Simulation summary

Crystal & Case & Method & Remark & Gallium-71 quadrupolar coupling C_Q [MHz] \\
\hline
amorphous InGaZnO4 & Ga atom (bonded to 5 O; 3.50 Å from the defect) at interstitial H (charge -1; as H on metal; nearest metals In at 1.8 Å, Zn at 2.0 Å, Ga at 2.9 Å, Ga at 3.0 Å and Ga at 3.2 Å) & HSE06 on r²SCAN geometries & such values missed their lab check; a learned potential made the glass; usually not the lowest form at this charge; includes a lasting rearrangement of the glass & 23.5 \\